compound	symmetry	theory	crystal density [g cm⁻³]	energy above the convex hull of competing phases [meV/atom]
Li2FeF4	I4_1/amd	r²SCAN+U	3.34	69